{"compound": "ScInN2", "space_group": "P3m1", "system": "-3% uniaxial strain along [1-100]", "method": "r²SCAN", "volume [Å³ per atom]": 15}
{"compound": "SrMg2TeO6", "space_group": "R-3", "method": "GGA-PBEsol", "remark": "without LO-TO splitting", "highest zone-center phonon [cm⁻¹]": 720}
{"compound": "Au2Ge2BiSb", "space_group": "Pm", "system": "ε_[001] = +0.5%, uniaxial", "method": "HSEsol", "remark": "doubtful: it relaxed to a cell whose proportions differ from the given one's by over 8%", "density of states within about 0.2 eV of the Fermi level [states/eV per atom]": 0.382, "energy relative to the unstrained cell [meV/atom]": 0.087, "uniaxial stress, positive in tension [GPa]": 0.307}
{"compound": "CsAgAsCl6", "space_group": "C2", "system": "ε_[001] = +1%, uniaxial", "method": "HSE", "computed band gap [eV]": 0.0}